We ran r2SCAN+rVV10 on Cs₄PrAc₃S₈ [R3̄m, #166] and found that its electron band mass is 0.61 m_e.
We ran r2SCAN on Hf₃PtAl₃Si₂ [P6̄2m, #189] and found that its DOS(EF) (with SOC) is 0.62 per eV per atom and its cohesive energy with SOC is 5.57 eV/atom.
When ThTiAsO [P4/nmm, #129] is calculated with r2SCAN, the formation enthalpy is -2.31 eV/atom.
We ran r2SCAN on Ca2FeIr2 [Immm] and found that its Fe-projected spin moment magnitude from a calculation with spin-orbit coupling is 2.95 μ_B.
We ran r2SCAN+rVV10 on C₇H₆AgF₃N₂O₂ [P1̄, #2] and found that its Vzz at the Ag nucleus is -11.7 ×10²¹ V/m² and its ηQ(Ag) is 0.75.
When Sr₂AgSb [Amm2, #38] is calculated with r2SCAN+rVV10, the color coordinate L* is 66, the CIELAB a* is 10, the color parameter b* is -1 and the C* value in CIELAB color space is 10.
When LaC [C2/m, #12] is calculated with r2SCAN+rVV10, the avg. Bader charge (La) is 1.19 e and the avg. Bader charge (C) is -1.19 e.
When LiFeF₄ [C2/c, #15] is calculated with r2SCAN+U, the electron DOS effective mass is 29 m_e, the effective density of states in the conduction band at 300 K is 4e+21 cm⁻³, the splitting between the lowest CB and the next like-spin CB is 0.00 eV, the hole effective mass mh* is 7.6 m_e, the valence-band density-of-states effective mass is 8.6 m_e and the NV (300 K) is 6.3e+20 cm⁻³.